First-principles data

crystal; symmetry; case; theory; conduction-band deformation potential [eV]
Ge₂Te₃; R3̄; temperature: 600, bands: hse06, carriers: electrons, doping: 19; strained cells' levels (r²SCAN, without spin-orbit coupling); 1.2
Mg₃BiSb₅; I2₁2₁2₁; -; strained cells' levels (r²SCAN, without spin-orbit coupling); 2.3
Cu₆HfTaTe₇I; R3m; temperature: 300, bands: hse06, carriers: electrons, doping: 19; strained cells' levels (r²SCAN, without spin-orbit coupling); 0.7
PdBr₂; Pnnm; temperature: 600, bands: hse06, carriers: electrons, doping: 19; strained cells' levels (r²SCAN, without spin-orbit coupling); 0.8
Cd₂Sn₃O₈; C2/m; temperature: 900, bands: hse06, carriers: electrons, doping: 19; strained cells' levels (r²SCAN, without spin-orbit coupling); 5.2
AgCuAl₂Te₄; I4̄2m; temperature: 600, bands: hse06, carriers: electrons, doping: 19; strained cells' levels (r²SCAN, without spin-orbit coupling); 5.2
Tl₃Sc₃Te₂Se₄; C2/m; temperature: 900, bands: hse06, carriers: electrons, doping: 19; strained cells' levels (r²SCAN, without spin-orbit coupling); 1.8
Ba₃BN₃; P2₁2₁2₁; temperature: 900, bands: hse06, carriers: electrons, doping: 19; strained cells' levels (r²SCAN, without spin-orbit coupling); 2.3